Simulation summary

compound	symmetry	method	result
Hf$_7$Bi intermetallic	I4/mmm, No. 139	DFT (r2SCAN)	Hf–Bi nearest-neighbor distance 3.11 angstrom; Hf–Hf nearest-neighbor distance 3.11 angstrom
ordered La$_2$Br$_{2.5}$Cl$_{0.5}$	C2/m, No. 12	r2SCAN+rVV10	La–Cl nearest-neighbor distance 2.82 angstrom; La–Br nearest-neighbor distance 3.02 angstrom
RbNaThBr6	P-31c	r2SCAN+rVV10	Th–Br nearest-neighbor distance 2.85 angstrom; Na–Br nearest-neighbor distance 2.94 angstrom; Rb–Br nearest-neighbor distance 3.37 angstrom
C13H11ClN2OPt	P-1	r2SCAN+rVV10	H–C nearest-neighbor distance 1.08 angstrom; N–C nearest-neighbor distance 1.30 angstrom; C–O nearest-neighbor distance 1.33 angstrom; C–C nearest-neighbor distance 1.38 angstrom; N–Pt nearest-neighbor distance 1.94 angstrom; Pt–Cl nearest-neighbor distance 2.31 angstrom
KBiP4O12	No. 14	DFT (r2SCAN)	P–O nearest-neighbor distance 1.49 angstrom; Bi–O nearest-neighbor distance 2.35 angstrom; K–O nearest-neighbor distance 2.72 angstrom
Ta$_2$NiZn$_3$ intermetallic	P6$_3$/mmc, No. 194	DFT (r2SCAN)	Zn–Zn nearest-neighbor distance 2.45 angstrom; Ni–Zn nearest-neighbor distance 2.46 angstrom; Ta–Zn nearest-neighbor distance 2.86 angstrom
Ca$_2$H$_3$Cl	P-3m1, No. 164	DFT (r2SCAN)	Ca–H nearest-neighbor distance 2.23 angstrom; H–H nearest-neighbor distance 2.44 angstrom; Ca–Cl nearest-neighbor distance 2.99 angstrom
silver zinc chloride Ag$_2$ZnCl$_5$	C2/c, No. 15	r2SCAN+rVV10	Zn–Cl nearest-neighbor distance 2.26 angstrom; Ag–Cl nearest-neighbor distance 2.46 angstrom
ScNbNi$_2$Sn$_2$ intermetallic	R3m, No. 160	DFT (r2SCAN)	Nb–Ni nearest-neighbor distance 2.49 angstrom; Ni–Sn nearest-neighbor distance 2.54 angstrom; Sc–Ni nearest-neighbor distance 2.63 angstrom
PaNbMoO6	P-31c	r2SCAN+U	Nb–O nearest-neighbor distance 2.04 angstrom; Mo–O nearest-neighbor distance 2.17 angstrom; Pa–O nearest-neighbor distance 2.21 angstrom
Au$_5$Zn$_4$Al intermetallic	P4/mmm, No. 123	DFT (r2SCAN)	Au–Al nearest-neighbor distance 2.72 angstrom; Au–Zn nearest-neighbor distance 2.72 angstrom
LaCuAuIn intermetallic	F-43m, No. 216	DFT (r2SCAN)	Cu–In nearest-neighbor distance 3.05 angstrom; La–Au nearest-neighbor distance 3.05 angstrom
PbNaBrF$_2$	P4mm, No. 99	DFT (r2SCAN)	Na–F nearest-neighbor distance 2.25 angstrom; Pb–F nearest-neighbor distance 2.44 angstrom; Na–Br nearest-neighbor distance 2.86 angstrom
Y$_3$Ga$_5$ intermetallic	Pnma, No. 62	DFT (r2SCAN)	Ga–Ga nearest-neighbor distance 2.59 angstrom; Y–Ga nearest-neighbor distance 2.85 angstrom
Y2Au3Ga2	C2/m	DFT (r2SCAN)	Au–Ga nearest-neighbor distance 2.64 angstrom; Y–Ga nearest-neighbor distance 2.97 angstrom
La$_4$Ni$_6$Al$_{23}$ intermetallic	C2/m, No. 12	DFT (r2SCAN)	Ni–Al nearest-neighbor distance 2.34 angstrom; Al–Al nearest-neighbor distance 2.60 angstrom; La–Al nearest-neighbor distance 3.11 angstrom
NiGa$_2$ intermetallic	Fm-3m, No. 225	DFT (r2SCAN)	Ni–Ga nearest-neighbor distance 2.44 angstrom
Y$_4$CoSn$_8$ intermetallic	Pmm2, No. 25	DFT (r2SCAN)	Co–Sn nearest-neighbor distance 2.45 angstrom; Sn–Sn nearest-neighbor distance 2.93 angstrom; Y–Sn nearest-neighbor distance 3.16 angstrom
C18H14Cl4N2O6	P-1	r2SCAN+rVV10	H–O nearest-neighbor distance 0.97 angstrom; H–N nearest-neighbor distance 1.07 angstrom; C–H nearest-neighbor distance 1.08 angstrom; C–O nearest-neighbor distance 1.25 angstrom; C–C nearest-neighbor distance 1.38 angstrom; C–Cl nearest-neighbor distance 1.72 angstrom
hafnium vanadium boride HfV$_3$B$_4$	Pmm2, No. 25	DFT (r2SCAN)	B–B nearest-neighbor distance 1.77 angstrom; V–B nearest-neighbor distance 2.23 angstrom; Hf–B nearest-neighbor distance 2.40 angstrom
cesium neptunium niobium oxide CsNpNbO$_6$	Imma, No. 74	r2SCAN+U	Nb–O nearest-neighbor distance 1.95 angstrom; Np–O nearest-neighbor distance 2.04 angstrom; Cs–O nearest-neighbor distance 3.32 angstrom
nickel rhodium germanide Ni$_2$RhGe	Fmmm, No. 69	DFT (r2SCAN)	Ni–Ge nearest-neighbor distance 2.41 angstrom; Rh–Ge nearest-neighbor distance 2.48 angstrom; Ni–Ni nearest-neighbor distance 2.53 angstrom
Pd$_4$Cu$_3$In intermetallic	P4/mmm, No. 123	DFT (r2SCAN)	Pd–Cu nearest-neighbor distance 2.60 angstrom; Pd–In nearest-neighbor distance 2.70 angstrom
Sr$_4$Ag$_3$Bi$_8$ intermetallic	P-4m2, No. 115	r2SCAN+rVV10	Ag–Bi nearest-neighbor distance 2.82 angstrom; Bi–Bi nearest-neighbor distance 3.32 angstrom; Sr–Ag nearest-neighbor distance 3.32 angstrom; Sr–Bi nearest-neighbor distance 3.41 angstrom
Nb$_2$TeO$_8$	C2/m, No. 12	DFT (r2SCAN)	Nb–O nearest-neighbor distance 1.81 angstrom; Te–O nearest-neighbor distance 1.90 angstrom
yttrium scandium bismuth phosphide Y$_2$Sc$_2$BiP	I4mm, No. 107	DFT (r2SCAN)	Sc–P nearest-neighbor distance 2.81 angstrom; Y–P nearest-neighbor distance 2.94 angstrom; Sc–Bi nearest-neighbor distance 3.09 angstrom
sodium titanium oxide Na$_4$Ti$_5$O$_{12}$	C2/m, No. 12	DFT (r2SCAN)	Ti–O nearest-neighbor distance 1.72 angstrom; Na–O nearest-neighbor distance 2.29 angstrom
Ti$_5$Mn$_4$ intermetallic	P-3m1, No. 164	DFT (r2SCAN)	Ti–Mn nearest-neighbor distance 2.54 angstrom
FeCo$_4$ intermetallic	I4/mmm, No. 139	DFT (r2SCAN)	Co–Co nearest-neighbor distance 2.41 angstrom; Fe–Co nearest-neighbor distance 2.44 angstrom
ZrNbAlC	P63mc	DFT (r2SCAN)	Nb–C nearest-neighbor distance 2.20 angstrom; Zr–C nearest-neighbor distance 2.28 angstrom; Nb–Al nearest-neighbor distance 2.89 angstrom
lithium lead protactinium selenide Li$_3$Pb$_2$PaSe$_6$	C2/m, No. 12	r2SCAN+rVV10	Li–Se nearest-neighbor distance 2.75 angstrom; Pa–Se nearest-neighbor distance 2.77 angstrom; Pb–Se nearest-neighbor distance 3.02 angstrom
BaAgAu2Zn	I-4m2	DFT (r2SCAN)	Ag–Au nearest-neighbor distance 2.73 angstrom; Au–Zn nearest-neighbor distance 2.73 angstrom; Ba–Au nearest-neighbor distance 3.46 angstrom